Simulation summary

clean germanium (001) surface with a 2×1 reconstruction, neutral N atom on Ge's site, 1.28 nm² surface cell; r²SCAN+rVV10 (remark: this method missed its lab check; includes a rearrangement of the surface); segregation energy from the ninth atomic layer to the third atomic layer (between the dimer rows) (negative if favourable) 0.12 eV